Computed values

r²SCAN ΔSCF on r²SCAN+rVV10 geometries predicts that a C atom (bonded to 3 H and C; C-C 1.48 Å) of intact adsorbed acetone on amorphous Al2O3 surface at a coverage of 7.2 OH per nm² (coverage 0.90 per nm²) (remark: one small patch, and a learned potential made the glass; the surface is metastable, as it has a lower form) has a C 1s core-level binding energy (CLBE, from the surface's pre-adsorption vacuum level, aligned to one measured peak) of 290.73 eV.